{"formula": "C substituting for Si close to the interface between SiO2 and 4H-SiC(1-100)", "case": "0.3 Å into the amorphous SiO2 from interface 1, at a site bonded to 1 C + 3 O", "xc": "HISS", "remark": "one site in one model; one charge is only metastable; the same calculation in HSE06 missed its lab check", "thermodynamic transition level ε(+2/+1) relative to the 4H-SiC valence band maximum [eV]": -0.41, "thermodynamic transition level ε(+2/0) relative to the 4H-SiC valence band maximum [eV]": -0.32, "thermodynamic transition level ε(+1/0) relative to the 4H-SiC valence band maximum [eV]": -0.24}
{"formula": "near-interface hydrogen interstitial in Al2O3/4H-SiC(0001)", "case": "0.4 Å into the amorphous Al2O3 from interface 2, the C face, (000-1), of 4H-SiC against Al2O3, bonded to 1 C at charge +1, bonded to 1 C at charge -1", "xc": "DFT-r2SCAN", "remark": "one site in one model; a metastable level in HSE06; the H stays a proton, with its electrons on the stack's own atoms; the same calculation in HSE06 missed its lab check", "thermodynamic transition level ε(+1/0) relative to the 4H-SiC valence band maximum [eV]": 1.76}